First-principles data

Calculations on SiO2 (P1) (+2% uniaxial strain along [100]) with PET-OMat-S+D3(BJ) (machine-learned potential) yield a ΔE vs. the undeformed cell of 2.228 meV/atom and an axial stress under uniaxial loading (tensile positive) of 2.127 GPa. Calculations on ScTiMn4 (F-43m) (spins tetrahedral) with BLYP (remark: doubtful) yield a V/N of 14 Å3/atom.